DFT results

Formula	Case	Theory	Remark	Eb,p (classical, CC diagram, q = -1 before capture) [eV]	Marcus barrier for hole capture in charge state -1 [eV]
monoclinic HfO2	N in an interstitial position (N_i), N↑ − N↓ equivalent to 1 μB at q = 0 and 0 μB at q = -1	DD-r²SCAN	the host also self-traps holes; such barriers missed their lab check, and real ones can be far lower	0.63	0.27